Formula, System, Functional, "R(H-C) in the transition-state geometry, new bond [Å]", d(N–H) at the TS (bond cleaved) [Å], d(In–C) at the TS (bond cleaved) [Å], Lower bound on the imaginary frequency of the transition state [cm-1]
otherwise hydrogen-covered InN(0001) surface, "reaction N2H4(g) + CH3* → N2H3* + CH4(g) (exchange with a surface group; the molecule's H atom bonds to the surface group's C atom, and the rest of the molecule stays on the surface) at a surface In atom, H-covered to 0.75 monolayer, next to an H-covered In, 1.30 nm² periodic surface cell", r²SCAN+rVV10, 1.33, 1.47, 2.39, 1175